Computed values

* O vacancy with extra NH, near the a-HfO₂/a-In₃GaZn₂O₈ interface, 0.5 Å into the amorphous In3GaZn2O8 from interface 1: TASK (remark: one site in one model; a metastable level in HSE06; the glass itself may hold the carrier; the passivant doesn't stay bonded at the defect; includes a wider rearrangement of the stack; its depth differs with its charge; the same calculation in HSE06 missed its lab check) transition level above valence band of amorphous In3GaZn2O8 (+2/+1) 0.21 eV